First-principles data

When gaseous Hf(NH2)⁺ (singlet, cation of: amidohafnium) is calculated with ωB97X-D3(BJ), the Hf-N distance is 1.916 Å.